Ba2Sr2Zn3Si5 (No. 187)
functional: r2SCAN
reflectivity (450 nm): 42 %
reflectivity (550 nm): 42 %
reflectivity (633 nm): 42 %
reflectivity (650 nm): 43 %

CaNi2Sn2 (No. 12)
functional: r2SCAN
reflectivity (450 nm): 38 %
reflectivity (550 nm): 44 %
reflectivity (633 nm): 54 %
reflectivity (650 nm): 57 %

RhPd2Sb4 (No. 12)
functional: r2SCAN
reflectivity (450 nm): 57 %
reflectivity (550 nm): 58 %
reflectivity (633 nm): 59 %
reflectivity (650 nm): 60 %

BaCuBi (No. 194)
functional: r2SCAN+rVV10
reflectivity (450 nm): 35 %
reflectivity (550 nm): 49 %
reflectivity (633 nm): 53 %
reflectivity (650 nm): 52 %

Y6AgTe3Se2 (No. 12)
functional: r2SCAN+rVV10
reflectivity (450 nm): 23 %
reflectivity (550 nm): 33 %
reflectivity (633 nm): 41 %
reflectivity (650 nm): 43 %

Y3Mg2Pd2CuAl (No. 38)
functional: r2SCAN
reflectivity (450 nm): 53 %
reflectivity (550 nm): 56 %
reflectivity (633 nm): 59 %
reflectivity (650 nm): 59 %

La4Au2In5 (No. 10)
functional: r2SCAN
reflectivity (450 nm): 47 %
reflectivity (550 nm): 57 %
reflectivity (633 nm): 61 %
reflectivity (650 nm): 61 %

Ca2Au4Al3Ge (P-4m2)
functional: r2SCAN
reflectivity (450 nm): 60 %
reflectivity (550 nm): 71 %
reflectivity (633 nm): 75 %
reflectivity (650 nm): 75 %

Ca2Pd4Sn3Ge (P-4m2)
functional: r2SCAN
reflectivity (450 nm): 45 %
reflectivity (550 nm): 68 %
reflectivity (633 nm): 74 %
reflectivity (650 nm): 74 %

TaNb12In3 (No. 47)
functional: r2SCAN
reflectivity (450 nm): 56 %
reflectivity (550 nm): 59 %
reflectivity (633 nm): 61 %
reflectivity (650 nm): 62 %

SrPdAgGe2 (No. 119)
functional: r2SCAN
reflectivity (450 nm): 38 %
reflectivity (550 nm): 45 %
reflectivity (633 nm): 51 %
reflectivity (650 nm): 51 %

Y4TlIn3 (No. 123)
functional: r2SCAN
reflectivity (450 nm): 63 %
reflectivity (550 nm): 61 %
reflectivity (633 nm): 61 %
reflectivity (650 nm): 61 %

Gd2Co2Hg (No. 65)
functional: r2SCAN
reflectivity (450 nm): 48 %
reflectivity (550 nm): 52 %
reflectivity (633 nm): 51 %
reflectivity (650 nm): 51 %

Ir2Cu3Zn3 (No. 47)
functional: r2SCAN
reflectivity (450 nm): 49 %
reflectivity (550 nm): 54 %
reflectivity (633 nm): 56 %
reflectivity (650 nm): 56 %

BaCo2Ga9 (No. 191)
functional: r2SCAN
reflectivity (450 nm): 57 %
reflectivity (550 nm): 61 %
reflectivity (633 nm): 63 %
reflectivity (650 nm): 63 %

CaCu2Si2 (I4/mmm)
functional: r2SCAN
reflectivity (450 nm): 38 %
reflectivity (550 nm): 33 %
reflectivity (633 nm): 44 %
reflectivity (650 nm): 46 %

Mg3AlSn2 (No. 65)
functional: r2SCAN
reflectivity (450 nm): 75 %
reflectivity (550 nm): 78 %
reflectivity (633 nm): 74 %
reflectivity (650 nm): 72 %

VMnCo2 (No. 123)
functional: r2SCAN
reflectivity (450 nm): 61 %
reflectivity (550 nm): 61 %
reflectivity (633 nm): 61 %
reflectivity (650 nm): 61 %

Ca2PtSn3 (No. 8)
functional: r2SCAN
reflectivity (450 nm): 54 %
reflectivity (550 nm): 54 %
reflectivity (633 nm): 55 %
reflectivity (650 nm): 54 %

La3AuAl3Sn2 (No. 189)
functional: r2SCAN
reflectivity (450 nm): 55 %
reflectivity (550 nm): 54 %
reflectivity (633 nm): 58 %
reflectivity (650 nm): 57 %

Ti2RhAu (No. 123)
functional: r2SCAN
reflectivity (450 nm): 48 %
reflectivity (550 nm): 47 %
reflectivity (633 nm): 56 %
reflectivity (650 nm): 58 %

Y4CuAl12 (No. 229)
functional: r2SCAN
reflectivity (450 nm): 64 %
reflectivity (550 nm): 59 %
reflectivity (633 nm): 61 %
reflectivity (650 nm): 61 %

Ca2InSn (No. 123)
functional: r2SCAN
reflectivity (450 nm): 44 %
reflectivity (550 nm): 57 %
reflectivity (633 nm): 64 %
reflectivity (650 nm): 65 %

Pt5Zn2Ge (Pbam)
functional: r2SCAN
reflectivity (450 nm): 56 %
reflectivity (550 nm): 64 %
reflectivity (633 nm): 67 %
reflectivity (650 nm): 69 %

Hf2ZrCu4Si4 (No. 71)
functional: r2SCAN
reflectivity (450 nm): 53 %
reflectivity (550 nm): 50 %
reflectivity (633 nm): 48 %
reflectivity (650 nm): 47 %

La2Mg4PdAu (No. 38)
functional: r2SCAN
reflectivity (450 nm): 62 %
reflectivity (550 nm): 64 %
reflectivity (633 nm): 64 %
reflectivity (650 nm): 64 %

Mg4RhPd3 (R-3m)
functional: r2SCAN
reflectivity (450 nm): 57 %
reflectivity (550 nm): 59 %
reflectivity (633 nm): 62 %
reflectivity (650 nm): 63 %

HgIn (No. 166)
functional: r2SCAN
reflectivity (450 nm): 79 %
reflectivity (550 nm): 70 %
reflectivity (633 nm): 75 %
reflectivity (650 nm): 77 %

Nb12PdGa3 (No. 47)
functional: r2SCAN
reflectivity (450 nm): 57 %
reflectivity (550 nm): 62 %
reflectivity (633 nm): 66 %
reflectivity (650 nm): 65 %

CaNiIr2Al4 (No. 166)
functional: r2SCAN
reflectivity (450 nm): 46 %
reflectivity (550 nm): 55 %
reflectivity (633 nm): 59 %
reflectivity (650 nm): 59 %

SrLa2Se3 (No. 164)
functional: r2SCAN+rVV10
reflectivity (450 nm): 13 %
reflectivity (550 nm): 17 %
reflectivity (633 nm): 15 %
reflectivity (650 nm): 17 %

La4YTe5 (No. 139)
functional: r2SCAN+rVV10
reflectivity (450 nm): 13 %
reflectivity (550 nm): 19 %
reflectivity (633 nm): 26 %
reflectivity (650 nm): 27 %